Calculated properties

Compound; Space group; System; Method; Remark; Formation energy [eV]
velikite (SnHgCu2S4); -; neutral Sn vacancy (V_{Sn}), 32-atom simulation cell, with respect to the elemental phases; DFT (PBE); -; 3.26
Ga2AlAs3; Cm; neutral As-on-Al antisite, 30-atom cell, from the pure elements; DFT (PBEsol); doubtful; 2.11